Relaxed structures from a DFT study of the reaction MoCl5 → MoCl4* + Cl* (dissociative adsorption) on bare Ag(111)

They can include metastable forms and reference structures, such as a clean host or a free molecule. Learned potentials proposed many of the starting structures, and made any amorphous part.

A slab (Ag64Cl5Mo, net moment 3 μB), relaxed in r2SCAN+rVV10 with the first 32 atoms held:
70
Lattice="11.5303 0 0 -5.7651 9.9855 0 0 0 25" pbc="T T F"
Ag 0 1.664 6
Ag 2.883 1.664 6
Ag 5.765 1.664 6
Ag 8.648 1.664 6
Ag -1.441 4.161 6
Ag 1.441 4.161 6
Ag 4.324 4.161 6
Ag 7.206 4.161 6
Ag -2.883 6.657 6
Ag 0 6.657 6
Ag 2.883 6.657 6
Ag 5.765 6.657 6
Ag -4.324 9.153 6
Ag -1.441 9.153 6
Ag 1.441 9.153 6
Ag 4.324 9.153 6
Ag 1.441 0.832 8.354
Ag 4.324 0.832 8.354
Ag 7.206 0.832 8.354
Ag 10.089 0.832 8.354
Ag 0 3.329 8.354
Ag 2.883 3.329 8.354
Ag 5.765 3.329 8.354
Ag 8.648 3.329 8.354
Ag -1.441 5.825 8.354
Ag 1.441 5.825 8.354
Ag 4.324 5.825 8.354
Ag 7.206 5.825 8.354
Ag -2.883 8.321 8.354
Ag 0 8.321 8.354
Ag 2.883 8.321 8.354
Ag 5.765 8.321 8.354
Ag 5.769 0.001 10.697
Ag 8.64 0.003 10.7
Ag 1.439 2.509 10.703
Ag 4.32 2.5 10.698
Ag 7.197 2.506 10.706
Ag 10.087 2.498 10.686
Ag 0.006 4.995 10.709
Ag 2.883 4.976 10.69
Ag 5.769 4.99 10.69
Ag 8.628 4.996 10.714
Ag -4.31 7.501 10.682
Ag -1.445 7.49 10.694
Ag 1.425 7.5 10.69
Ag 4.316 7.497 10.685
Ag -2.894 9.98 10.7
Ag 5.756 9.978 10.718
Ag 2.874 6.663 12.943
Ag 5.775 6.664 12.942
Ag 5.765 1.646 13.03
Ag -0.007 1.68 13.033
Ag 2.882 1.657 13.031
Ag 8.646 1.69 13.026
Ag 4.317 4.136 13.027
Ag -1.446 4.163 13.045
Ag -2.861 6.655 13.041
Ag -0.026 6.669 13.04
Ag -1.44 9.157 13.043
Ag 4.326 9.181 13.037
Ag 1.42 4.129 13.074
Ag 7.23 4.153 13.085
Ag -4.302 9.191 13.072
Ag 1.411 9.169 13.075
Cl 2.076 5.643 15.338
Cl 6.573 7.714 15.343
Cl 5.398 4.453 15.389
Cl 3.246 8.906 15.401
Mo 4.323 6.681 15.541
Cl 4.329 6.676 17.834

A slab (Ag64Cl5Mo, net moment 3 μB), relaxed in r2SCAN+rVV10 with the first 32 atoms held:
70
Lattice="11.5303 0 0 -5.7651 9.9855 0 0 0 25" pbc="T T F"
Ag 0 1.664 6
Ag 2.883 1.664 6
Ag 5.765 1.664 6
Ag 8.648 1.664 6
Ag -1.441 4.161 6
Ag 1.441 4.161 6
Ag 4.324 4.161 6
Ag 7.206 4.161 6
Ag -2.883 6.657 6
Ag 0 6.657 6
Ag 2.883 6.657 6
Ag 5.765 6.657 6
Ag -4.324 9.153 6
Ag -1.441 9.153 6
Ag 1.441 9.153 6
Ag 4.324 9.153 6
Ag 1.441 0.832 8.354
Ag 4.324 0.832 8.354
Ag 7.206 0.832 8.354
Ag 10.089 0.832 8.354
Ag 0 3.329 8.354
Ag 2.883 3.329 8.354
Ag 5.765 3.329 8.354
Ag 8.648 3.329 8.354
Ag -1.441 5.825 8.354
Ag 1.441 5.825 8.354
Ag 4.324 5.825 8.354
Ag 7.206 5.825 8.354
Ag -2.883 8.321 8.354
Ag 0 8.321 8.354
Ag 2.883 8.321 8.354
Ag 5.765 8.321 8.354
Ag 5.768 0 10.701
Ag 8.641 0.007 10.698
Ag 11.526 0.002 10.709
Ag 1.44 2.506 10.697
Ag 4.32 2.504 10.7
Ag 7.199 2.5 10.703
Ag 10.085 2.496 10.691
Ag 0.007 5.001 10.711
Ag 2.882 4.973 10.681
Ag 5.766 4.992 10.696
Ag 8.638 4.997 10.697
Ag -4.321 7.492 10.7
Ag -1.439 7.491 10.697
Ag 1.421 7.505 10.682
Ag 4.326 7.497 10.69
Ag -2.902 9.977 10.704
Ag 2.884 6.662 12.906
Ag -0.003 1.688 13.027
Ag 2.877 1.658 13.035
Ag 5.761 1.663 13.029
Ag 8.65 1.701 13.035
Ag -1.441 4.167 13.045
Ag 7.233 4.158 13.049
Ag -2.865 6.652 13.029
Ag 5.776 6.657 13.004
Ag -1.45 9.16 13.039
Ag 4.324 9.171 13.021
Ag 1.429 4.135 13.063
Ag 4.315 4.117 13.05
Ag -0.029 6.671 13.058
Ag -4.306 9.174 13.08
Ag 1.396 9.178 13.064
Cl 1.895 6.025 15.289
Cl 2.905 9.377 15.349
Cl 5.263 5.031 15.363
Cl 6.266 8.356 15.446
Mo 4.09 7.206 15.528
Cl 3.995 7.155 17.819

A slab (Ag64Cl5Mo, net moment 3 μB), relaxed in r2SCAN+rVV10 with the first 32 atoms held:
70
Lattice="11.5303 0 0 -5.7651 9.9855 0 0 0 25" pbc="T T F"
Ag 0 1.664 6
Ag 2.883 1.664 6
Ag 5.765 1.664 6
Ag 8.648 1.664 6
Ag -1.441 4.161 6
Ag 1.441 4.161 6
Ag 4.324 4.161 6
Ag 7.206 4.161 6
Ag -2.883 6.657 6
Ag 0 6.657 6
Ag 2.883 6.657 6
Ag 5.765 6.657 6
Ag -4.324 9.153 6
Ag -1.441 9.153 6
Ag 1.441 9.153 6
Ag 4.324 9.153 6
Ag 1.441 0.832 8.354
Ag 4.324 0.832 8.354
Ag 7.206 0.832 8.354
Ag 10.089 0.832 8.354
Ag 0 3.328 8.354
Ag 2.883 3.328 8.354
Ag 5.765 3.328 8.354
Ag 8.648 3.328 8.354
Ag -1.441 5.825 8.354
Ag 1.441 5.825 8.354
Ag 4.324 5.825 8.354
Ag 7.206 5.825 8.354
Ag -2.883 8.321 8.354
Ag 0 8.321 8.354
Ag 2.883 8.321 8.354
Ag 5.765 8.321 8.354
Ag 11.524 0.003 10.689
Ag -1.44 2.502 10.703
Ag 1.44 2.495 10.697
Ag 4.318 2.514 10.707
Ag 7.201 2.499 10.684
Ag -2.871 4.994 10.722
Ag -0.009 4.983 10.683
Ag 2.875 4.997 10.707
Ag 5.747 4.989 10.707
Ag -4.321 7.488 10.693
Ag -1.465 7.502 10.675
Ag 1.445 7.501 10.683
Ag 4.324 7.491 10.697
Ag -2.88 9.983 10.693
Ag 0.005 9.974 10.723
Ag 2.878 9.981 10.703
Ag -0.011 6.662 12.904
Ag 0.001 1.633 13.04
Ag 2.881 1.647 13.027
Ag 5.76 1.677 13.04
Ag 8.635 1.671 13.022
Ag 1.437 4.149 13.012
Ag 7.192 4.158 13.04
Ag 2.89 6.666 13.013
Ag 5.779 6.667 13.027
Ag -4.326 9.154 13.042
Ag 4.351 9.167 13.04
Ag -1.491 4.146 13.071
Ag 4.336 4.153 13.083
Ag -2.918 6.658 13.059
Ag -1.46 9.183 13.059
Ag 1.429 9.203 13.071
Cl -0.992 7.23 15.293
Cl -0.072 3.847 15.353
Cl 2.401 8.128 15.352
Cl 3.3 4.754 15.463
Mo 1.17 5.984 15.526
Cl 1.074 6.038 17.817

A slab (Ag64Cl5Mo, net moment 3.5 μB), relaxed in r2SCAN+rVV10 with the first 32 atoms held:
70
Lattice="11.5303 0 0 -5.7651 9.9855 0 0 0 25" pbc="T T F"
Ag 0 1.664 6
Ag 2.883 1.664 6
Ag 5.765 1.664 6
Ag 8.648 1.664 6
Ag -1.441 4.161 6
Ag 1.441 4.161 6
Ag 4.324 4.161 6
Ag 7.206 4.161 6
Ag -2.883 6.657 6
Ag 0 6.657 6
Ag 2.883 6.657 6
Ag 5.765 6.657 6
Ag -4.324 9.153 6
Ag -1.441 9.153 6
Ag 1.441 9.153 6
Ag 4.324 9.153 6
Ag 1.441 0.832 8.354
Ag 4.324 0.832 8.354
Ag 7.206 0.832 8.354
Ag 10.089 0.832 8.354
Ag 0 3.329 8.354
Ag 2.883 3.329 8.354
Ag 5.765 3.329 8.354
Ag 8.648 3.329 8.354
Ag -1.441 5.825 8.354
Ag 1.441 5.825 8.354
Ag 4.324 5.825 8.354
Ag 7.206 5.825 8.354
Ag -2.883 8.321 8.354
Ag 0 8.321 8.354
Ag 2.883 8.321 8.354
Ag 5.765 8.321 8.354
Ag -1.43 2.502 10.723
Ag 1.433 2.483 10.668
Ag 4.326 2.511 10.688
Ag 7.2 2.495 10.69
Ag -2.876 4.988 10.704
Ag -0.015 5.002 10.679
Ag 2.89 5.022 10.701
Ag 5.755 4.987 10.705
Ag -1.442 7.492 10.699
Ag 1.445 7.487 10.724
Ag 4.315 7.494 10.713
Ag 7.203 7.49 10.681
Ag -2.884 9.982 10.674
Ag 0.005 9.984 10.723
Ag 2.881 9.982 10.707
Ag 5.747 9.98 10.719
Ag 2.879 1.652 12.946
Ag 1.43 4.159 12.914
Ag 5.772 1.688 13.046
Ag 8.63 1.689 13.021
Ag 7.21 4.162 13.042
Ag -2.892 6.656 13.043
Ag -0.031 6.667 13.034
Ag 5.799 6.654 13.017
Ag -4.313 9.122 13.032
Ag -1.465 9.135 13.044
Ag -0.005 1.667 13.051
Ag -1.479 4.168 13.088
Ag 4.349 4.167 13.071
Ag 2.883 6.618 13.081
Ag 1.37 9.196 13.067
Ag 4.369 9.175 13.057
Cl 2.861 8.394 15.03
Mo 1.923 2.871 15.448
Cl 0.165 4.617 15.384
Cl 3.68 1.163 15.469
Cl 3.642 4.604 15.548
Cl 0.21 1.149 15.588

A slab (Ag64Cl5Mo, net moment 2.9 μB), relaxed in r2SCAN+rVV10 with the first 32 atoms held:
70
Lattice="11.5303 0 0 -5.7651 9.9855 0 0 0 25" pbc="T T F"
Ag 0 1.664 6
Ag 2.883 1.664 6
Ag 5.765 1.664 6
Ag 8.648 1.664 6
Ag -1.441 4.161 6
Ag 1.441 4.161 6
Ag 4.324 4.161 6
Ag 7.206 4.161 6
Ag -2.883 6.657 6
Ag 0 6.657 6
Ag 2.883 6.657 6
Ag 5.765 6.657 6
Ag -4.324 9.153 6
Ag -1.441 9.153 6
Ag 1.441 9.153 6
Ag 4.324 9.153 6
Ag 1.441 0.832 8.354
Ag 4.324 0.832 8.354
Ag 7.206 0.832 8.354
Ag 10.089 0.832 8.354
Ag 0 3.329 8.354
Ag 2.883 3.329 8.354
Ag 5.765 3.329 8.354
Ag 8.648 3.329 8.354
Ag -1.441 5.825 8.354
Ag 1.441 5.825 8.354
Ag 4.324 5.825 8.354
Ag 7.206 5.825 8.354
Ag -2.883 8.321 8.354
Ag 0 8.321 8.354
Ag 2.883 8.321 8.354
Ag 5.765 8.321 8.354
Ag 2.877 0.002 10.674
Ag 11.521 0.002 10.701
Ag 1.438 2.506 10.703
Ag 4.319 2.506 10.7
Ag 7.204 2.499 10.688
Ag 10.083 2.496 10.692
Ag 0.012 5.004 10.729
Ag 2.874 4.978 10.678
Ag 5.753 4.995 10.717
Ag 8.64 4.995 10.692
Ag -1.439 7.489 10.703
Ag 1.421 7.497 10.677
Ag 4.338 7.502 10.698
Ag 7.2 7.487 10.701
Ag 0.002 9.983 10.7
Ag 2.875 9.981 10.718
Ag 2.879 6.662 12.901
Ag 2.875 1.643 13.026
Ag -0.006 1.675 13.03
Ag 5.763 1.669 13.032
Ag 8.64 1.689 13.04
Ag -1.455 4.158 13.047
Ag 7.219 4.151 13.04
Ag -2.881 6.656 13.029
Ag 5.77 6.662 13.046
Ag -4.307 9.169 13.03
Ag -1.468 9.165 13.025
Ag 4.328 9.164 13.048
Ag 1.409 4.142 13.076
Ag 4.341 4.124 13.053
Ag -0.038 6.647 13.074
Ag 1.414 9.195 13.053
Cl 3.016 4.696 15.289
Cl 1.265 7.746 15.285
Cl 6.001 6.455 15.6
Mo 3.678 7.102 15.646
Cl 4.29 9.435 15.604
Cl 3.251 6.86 17.877

A slab (Ag64Cl5Mo, net moment 2.9 μB), relaxed in r2SCAN+rVV10 with the first 32 atoms held:
70
Lattice="11.5303 0 0 -5.7651 9.9855 0 0 0 25" pbc="T T F"
Ag 0 1.664 6
Ag 2.883 1.664 6
Ag 5.765 1.664 6
Ag 8.648 1.664 6
Ag -1.441 4.161 6
Ag 1.441 4.161 6
Ag 4.324 4.161 6
Ag 7.206 4.161 6
Ag -2.883 6.657 6
Ag 0 6.657 6
Ag 2.883 6.657 6
Ag 5.765 6.657 6
Ag -4.324 9.153 6
Ag -1.441 9.153 6
Ag 1.441 9.153 6
Ag 4.324 9.153 6
Ag 1.441 0.832 8.354
Ag 4.324 0.832 8.354
Ag 7.206 0.832 8.354
Ag 10.089 0.832 8.354
Ag 0 3.329 8.354
Ag 2.883 3.329 8.354
Ag 5.765 3.329 8.354
Ag 8.648 3.329 8.354
Ag -1.441 5.825 8.354
Ag 1.441 5.825 8.354
Ag 4.324 5.825 8.354
Ag 7.206 5.825 8.354
Ag -2.883 8.321 8.354
Ag 0 8.321 8.354
Ag 2.883 8.321 8.354
Ag 5.765 8.321 8.354
Ag 5.759 0.001 10.681
Ag 1.443 2.501 10.692
Ag 4.319 2.501 10.702
Ag 7.199 2.51 10.707
Ag 10.082 2.496 10.686
Ag 0.001 4.999 10.692
Ag 2.882 4.998 10.717
Ag 5.76 4.975 10.684
Ag 8.636 4.999 10.708
Ag -4.311 7.502 10.684
Ag -1.452 7.486 10.706
Ag 1.436 7.492 10.697
Ag 4.306 7.499 10.686
Ag -2.895 9.984 10.708
Ag 2.887 9.978 10.71
Ag 5.763 9.981 10.706
Ag 5.757 6.654 12.9
Ag 5.76 1.644 13.037
Ag -0.005 1.689 13.025
Ag 2.872 1.662 13.033
Ag 8.644 1.667 13.036
Ag 4.313 4.149 13.048
Ag -1.43 4.154 13.026
Ag 1.414 4.15 13.039
Ag -0.012 6.654 13.031
Ag 2.865 6.665 13.036
Ag -1.437 9.161 13.045
Ag 1.415 9.172 13.039
Ag 7.218 4.112 13.058
Ag -2.852 6.677 13.066
Ag -4.295 9.174 13.071
Ag 4.29 9.191 13.054
Cl 7.308 5.626 15.269
Cl 5.635 8.716 15.298
Cl 4.243 4.009 15.614
Mo 4.911 6.327 15.637
Cl 2.604 7.031 15.58
Cl 5.345 6.544 17.87

A slab (Ag64Cl5Mo, net moment 2.5 μB), relaxed in r2SCAN+rVV10 with the first 32 atoms held:
70
Lattice="11.5303 0 0 -5.7651 9.9855 0 0 0 25" pbc="T T F"
Ag 0 1.664 6
Ag 2.883 1.664 6
Ag 5.765 1.664 6
Ag 8.648 1.664 6
Ag -1.441 4.161 6
Ag 1.441 4.161 6
Ag 4.324 4.161 6
Ag 7.206 4.161 6
Ag -2.883 6.657 6
Ag 0 6.657 6
Ag 2.883 6.657 6
Ag 5.765 6.657 6
Ag -4.324 9.153 6
Ag -1.441 9.153 6
Ag 1.441 9.153 6
Ag 4.324 9.153 6
Ag 1.441 0.832 8.354
Ag 4.324 0.832 8.354
Ag 7.206 0.832 8.354
Ag 10.089 0.832 8.354
Ag 0 3.329 8.354
Ag 2.883 3.329 8.354
Ag 5.765 3.329 8.354
Ag 8.648 3.329 8.354
Ag -1.441 5.825 8.354
Ag 1.441 5.825 8.354
Ag 4.324 5.825 8.354
Ag 7.206 5.825 8.354
Ag -2.883 8.321 8.354
Ag 0 8.321 8.354
Ag 2.883 8.321 8.354
Ag 5.765 8.321 8.354
Ag 2.879 0.002 10.673
Ag 1.44 2.505 10.696
Ag 4.318 2.504 10.694
Ag 7.203 2.501 10.689
Ag 10.084 2.499 10.686
Ag 0.003 5 10.714
Ag 2.877 5 10.706
Ag 5.756 4.999 10.711
Ag 8.642 4.993 10.689
Ag -1.44 7.489 10.7
Ag 1.431 7.495 10.701
Ag 4.316 7.49 10.706
Ag 7.197 7.49 10.695
Ag 0 9.984 10.7
Ag 2.878 9.98 10.711
Ag 5.759 9.982 10.695
Ag 2.879 1.644 13.022
Ag -0.005 1.667 13.034
Ag 5.761 1.67 13.037
Ag 8.645 1.685 13.04
Ag 1.405 4.137 13.046
Ag 4.352 4.14 13.038
Ag -1.461 4.152 13.04
Ag 7.215 4.156 13.044
Ag -0.055 6.638 13.05
Ag 5.795 6.645 13.043
Ag -2.891 6.658 13.037
Ag 2.87 6.665 12.994
Ag -4.311 9.165 13.023
Ag -1.459 9.163 13.028
Ag 1.431 9.211 13.048
Ag 4.326 9.196 13.041
Cl 1.353 7.522 15.24
Cl 2.949 4.507 15.376
Cl 4.752 7.644 15.4
Mo 3.162 6.464 16.73
Cl 4.808 5.498 17.997
Cl 1.913 7.17 18.486

A slab (Ag64Cl5Mo, net moment 3 μB), relaxed in r2SCAN+rVV10 with the first 32 atoms held:
70
Lattice="11.5303 0 0 -5.7651 9.9855 0 0 0 25" pbc="T T F"
Ag 0 1.664 6
Ag 2.883 1.664 6
Ag 5.765 1.664 6
Ag 8.648 1.664 6
Ag -1.441 4.161 6
Ag 1.441 4.161 6
Ag 4.324 4.161 6
Ag 7.206 4.161 6
Ag -2.883 6.657 6
Ag 0 6.657 6
Ag 2.883 6.657 6
Ag 5.765 6.657 6
Ag -4.324 9.153 6
Ag -1.441 9.153 6
Ag 1.441 9.153 6
Ag 4.324 9.153 6
Ag 1.441 0.832 8.354
Ag 4.324 0.832 8.354
Ag 7.206 0.832 8.354
Ag 10.089 0.832 8.354
Ag 0 3.328 8.354
Ag 2.883 3.328 8.354
Ag 5.765 3.328 8.354
Ag 8.648 3.328 8.354
Ag -1.441 5.825 8.354
Ag 1.441 5.825 8.354
Ag 4.324 5.825 8.354
Ag 7.206 5.825 8.354
Ag -2.883 8.321 8.354
Ag 0 8.321 8.354
Ag 2.883 8.321 8.354
Ag 5.765 8.321 8.354
Ag -0.003 0.006 10.697
Ag 2.878 0 10.688
Ag 5.761 0.006 10.696
Ag 1.438 2.506 10.693
Ag 4.319 2.506 10.694
Ag 7.215 2.488 10.708
Ag 10.073 2.489 10.708
Ag 0.004 5.009 10.723
Ag 2.878 4.97 10.675
Ag 5.753 5.009 10.722
Ag 8.644 4.992 10.684
Ag -1.44 7.494 10.703
Ag 1.425 7.492 10.683
Ag 4.332 7.493 10.682
Ag 7.197 7.493 10.702
Ag 2.879 9.983 10.709
Ag 2.878 6.654 12.902
Ag 0.011 1.678 13.027
Ag 2.877 1.67 13.042
Ag 5.745 1.677 13.027
Ag -1.456 4.158 13.039
Ag 7.211 4.157 13.039
Ag -2.887 6.652 13.022
Ag -4.302 9.177 13.04
Ag -1.472 9.177 13.037
Ag 1.423 9.162 13.013
Ag 4.332 9.163 13.013
Ag 8.642 1.687 13.085
Ag 1.419 4.138 13.061
Ag 4.336 4.136 13.062
Ag -0.041 6.629 13.072
Ag 5.797 6.627 13.067
Cl 2.89 5.513 15.293
Cl 0.423 8.01 15.355
Cl 5.368 7.996 15.35
Cl 8.669 0.483 15.464
Mo 2.894 8.009 15.524
Cl 2.904 7.894 17.815

A slab (Ag64Cl5Mo, net moment 3.4 μB), relaxed in r2SCAN+rVV10 with the first 32 atoms held:
70
Lattice="11.5303 0 0 -5.7651 9.9855 0 0 0 25" pbc="T T F"
Ag 0 1.664 6
Ag 2.883 1.664 6
Ag 5.765 1.664 6
Ag 8.648 1.664 6
Ag -1.441 4.161 6
Ag 1.441 4.161 6
Ag 4.324 4.161 6
Ag 7.206 4.161 6
Ag -2.883 6.657 6
Ag 0 6.657 6
Ag 2.883 6.657 6
Ag 5.765 6.657 6
Ag -4.324 9.153 6
Ag -1.441 9.153 6
Ag 1.441 9.153 6
Ag 4.324 9.153 6
Ag 1.441 0.832 8.354
Ag 4.324 0.832 8.354
Ag 7.206 0.832 8.354
Ag 10.089 0.832 8.354
Ag 0 3.329 8.354
Ag 2.883 3.329 8.354
Ag 5.765 3.329 8.354
Ag 8.648 3.329 8.354
Ag -1.441 5.825 8.354
Ag 1.441 5.825 8.354
Ag 4.324 5.825 8.354
Ag 7.206 5.825 8.354
Ag -2.883 8.321 8.354
Ag 0 8.321 8.354
Ag 2.883 8.321 8.354
Ag 5.765 8.321 8.354
Ag 5.732 0.026 10.655
Ag 8.67 0.014 10.661
Ag 1.436 2.497 10.681
Ag 4.333 2.508 10.731
Ag 7.202 2.5 10.729
Ag 10.081 2.493 10.707
Ag -0.004 4.997 10.695
Ag 2.894 4.998 10.733
Ag 5.764 4.993 10.71
Ag 8.637 4.99 10.704
Ag -1.43 7.496 10.713
Ag 1.447 7.452 10.653
Ag 4.324 7.485 10.727
Ag 7.197 7.485 10.705
Ag -2.879 9.981 10.699
Ag 5.759 9.982 10.707
Ag 1.426 9.145 12.806
Ag 0.007 1.672 13.045
Ag 2.856 1.668 13.034
Ag 1.429 4.138 13.037
Ag -1.431 4.155 13.026
Ag -2.871 6.665 13.018
Ag -4.324 9.17 13.028
Ag 5.744 1.663 13.072
Ag 8.682 1.667 13.073
Ag 4.274 4.136 13.077
Ag 7.262 4.154 13.057
Ag -0.003 6.643 13.057
Ag 2.87 6.649 13.072
Ag 5.788 6.709 13.057
Ag -1.458 9.163 13.069
Ag 4.344 9.186 13.07
Cl 5.773 4.991 15.038
Cl 7.201 1.152 15.369
Cl 3.278 8.139 15.379
Mo 0.878 8.727 15.454
Cl 0.351 6.368 15.63
Cl -1.464 9.304 15.664

A slab (Ag64Cl5Mo, net moment 3.5 μB), relaxed in r2SCAN+rVV10 with the first 32 atoms held:
70
Lattice="11.5303 0 0 -5.7651 9.9855 0 0 0 25" pbc="T T F"
Ag 0 1.664 6
Ag 2.883 1.664 6
Ag 5.765 1.664 6
Ag 8.648 1.664 6
Ag -1.441 4.161 6
Ag 1.441 4.161 6
Ag 4.324 4.161 6
Ag 7.206 4.161 6
Ag -2.883 6.657 6
Ag 0 6.657 6
Ag 2.883 6.657 6
Ag 5.765 6.657 6
Ag -4.324 9.153 6
Ag -1.441 9.153 6
Ag 1.441 9.153 6
Ag 4.324 9.153 6
Ag 1.441 0.832 8.354
Ag 4.324 0.832 8.354
Ag 7.206 0.832 8.354
Ag 10.089 0.832 8.354
Ag 0 3.329 8.354
Ag 2.883 3.329 8.354
Ag 5.765 3.329 8.354
Ag 8.648 3.329 8.354
Ag -1.441 5.825 8.354
Ag 1.441 5.825 8.354
Ag 4.324 5.825 8.354
Ag 7.206 5.825 8.354
Ag -2.883 8.321 8.354
Ag 0 8.321 8.354
Ag 2.883 8.321 8.354
Ag 5.765 8.321 8.354
Ag 5.739 0.023 10.653
Ag 8.671 0.014 10.653
Ag 1.44 2.497 10.676
Ag 4.33 2.513 10.722
Ag 7.202 2.493 10.744
Ag 10.084 2.492 10.698
Ag -0.003 5.001 10.696
Ag 2.899 4.995 10.724
Ag 5.766 4.996 10.712
Ag 8.637 4.999 10.713
Ag -1.442 7.501 10.702
Ag 1.445 7.453 10.656
Ag 7.199 7.477 10.715
Ag -2.878 9.982 10.701
Ag 5.756 9.984 10.7
Ag 4.318 7.487 10.751
Ag 1.44 9.148 12.81
Ag 0.013 1.672 13.035
Ag 2.85 1.669 13.028
Ag -1.422 4.148 13.022
Ag 1.427 4.137 13.032
Ag 0.003 6.638 13.035
Ag -2.877 6.674 13.048
Ag -4.324 9.172 13.03
Ag 5.772 1.666 13.061
Ag 8.674 1.67 13.071
Ag 4.279 4.137 13.067
Ag 7.272 4.146 13.066
Ag 2.869 6.662 13.073
Ag 5.778 6.711 13.082
Ag -1.459 9.174 13.064
Ag 4.348 9.173 13.078
Cl 5.783 4.952 15.042
Cl 8.652 0.039 15.384
Cl 5.203 0.595 15.45
Mo 0.876 8.585 15.434
Cl -1.121 7.17 15.47
Cl 2.303 6.631 15.611

A slab (Ag64Cl5Mo, net moment 3.4 μB), relaxed in r2SCAN+rVV10 with the first 32 atoms held:
70
Lattice="11.5303 0 0 -5.7651 9.9855 0 0 0 25" pbc="T T F"
Ag 0 1.664 6
Ag 2.883 1.664 6
Ag 5.765 1.664 6
Ag 8.648 1.664 6
Ag -1.441 4.161 6
Ag 1.441 4.161 6
Ag 4.324 4.161 6
Ag 7.206 4.161 6
Ag -2.883 6.657 6
Ag 0 6.657 6
Ag 2.883 6.657 6
Ag 5.765 6.657 6
Ag -4.324 9.153 6
Ag -1.441 9.153 6
Ag 1.441 9.153 6
Ag 4.324 9.153 6
Ag 1.441 0.832 8.354
Ag 4.324 0.832 8.354
Ag 7.206 0.832 8.354
Ag 10.089 0.832 8.354
Ag 0 3.328 8.354
Ag 2.883 3.328 8.354
Ag 5.765 3.328 8.354
Ag 8.648 3.328 8.354
Ag -1.441 5.825 8.354
Ag 1.441 5.825 8.354
Ag 4.324 5.825 8.354
Ag 7.206 5.825 8.354
Ag -2.883 8.321 8.354
Ag 0 8.321 8.354
Ag 2.883 8.321 8.354
Ag 5.765 8.321 8.354
Ag 2.865 0.009 10.722
Ag 8.658 -0.001 10.721
Ag 1.467 2.509 10.659
Ag 4.319 2.512 10.72
Ag 7.204 2.487 10.702
Ag 10.049 2.519 10.667
Ag -2.876 5 10.702
Ag 0.003 4.982 10.724
Ag 2.881 4.995 10.726
Ag 5.754 4.999 10.691
Ag -1.439 7.492 10.677
Ag 1.456 7.481 10.708
Ag 4.321 7.489 10.727
Ag 7.19 7.485 10.721
Ag -0.001 9.982 10.678
Ag 5.767 9.957 10.659
Ag -0.015 1.674 12.815
Ag 5.762 1.641 13.025
Ag 7.212 4.158 13.004
Ag -2.863 6.672 13.025
Ag -0.018 6.68 13.035
Ag -1.438 9.152 13.038
Ag 1.413 9.157 13.036
Ag 2.894 1.641 13.077
Ag 8.631 1.669 13.062
Ag 4.346 4.094 13.057
Ag -1.453 4.175 13.068
Ag 1.435 4.173 13.065
Ag 2.814 6.697 13.069
Ag 5.833 6.669 13.058
Ag -4.297 9.156 13.078
Ag 4.312 9.155 13.065
Cl 4.319 5.821 15.012
Cl 1.69 2.694 15.373
Cl 5.738 9.603 15.376
Mo -0.688 2.005 15.461
Cl 8.524 1.318 15.641
Cl -1.33 4.334 15.658
